{"compound": "reaction of Mo(PF₃)₆ gas with 6 H₂O₂ gas to form solid molybdenum, 6 POF₃(g) and 6 H₂O(g)", "method": "optB88-vdW//rev-vdW-DF2", "remark": "this method missed its lab check, putting depositions too far uphill", "electronic reaction energy ΔEr [eV]": -19.48, "Gibbs free energy change at 200 °C for gaseous reactants and products each at 1 bar [eV]": -22.96, "Gibbs free energy change at 300 °C for gaseous reactants and products each at 1 bar [eV]": -23.64, "Gibbs free energy change at 400 °C for gaseous reactants and products each at 1 bar [eV]": -24.28}
{"compound": "the reaction Rh(acac)(cod)(g) + 53/2 O3(g) → Rh(s) + 13 CO2(g) + 7 H2(g) + 53/2 O2(g) + 5/2 H2O(g)", "system": "acac: acetylacetonate, cod: 1,5-cyclooctadiene", "method": "RPBE//rev-vdW-DF2", "remark": "this method missed its lab check, putting depositions too far uphill", "electronic reaction energy ΔEr [eV]": -91.20, "Gibbs free energy change at 200 °C for gaseous reactants and products each at 1 bar [eV]": -106.41, "Gibbs free energy change at 300 °C for gaseous reactants and products each at 1 bar [eV]": -109.40, "Gibbs free energy change at 400 °C for gaseous reactants and products each at 1 bar [eV]": -112.34}